Q: What does DFT-HSE06 give for an N vacancy near the interface of SiO₂ on the polar faces of Al₀.₂₅Ga₀.₇₅N (3.9 Å into the Al0.25Ga0.75N from interface 1, the metal face, (0001), of Al0.25Ga0.75N against SiO2, at a site bonded to 2 Al + 2 Ga) (remark: one site in one model; this method missed its lab check)?
A: The a_iso (69Ga, atom with the most spin, q = +2) is 111.7 MHz.

Task: estimate the DFT-HSE06 result for S on N's site with added H near the interface of SiO2 on the polar faces of GaN (3.9 Å deep in GaN, interface 1, Ga-face (0001) GaN/SiO₂) (remark: one site in one model; this method missed its lab check).
Answer: a_iso (69Ga, atom with the most spin, q = +1) 2977.1 MHz

Task: estimate the DFT-HSE06 result for near-interfacial nitrogen vacancy in the Al₂O₃/Al₀.₂₅Ga₀.₇₅N(0001) system (6.1-Å depth in Al₀.₂₅Ga₀.₇₅N relative to interface 2, (0001̄) (N-polar) Al₀.₂₅Ga₀.₇₅N face adjoining Al₂O₃, bonded to 4 Ga atoms) (remark: one site in one model; this method missed its lab check).
Answer: a_iso (69Ga, atom with the most spin, q = 0) 888.6 MHz

Task: estimate the DFT-HSE06 result for the Ga_As substitutional defect near the Al₂O₃/In₀.₅Ga₀.₅As(110) interface (5.1 Å from interface 1 toward the In₀.₅Ga₀.₅As bulk, top (110) In₀.₅Ga₀.₅As/Al₂O₃ boundary, bonds to 2 Ga + 2 In) (remark: one site in one model; this method missed its lab check).
Answer: a_iso (69Ga, atom with the most spin, q = -1) -7.3 MHz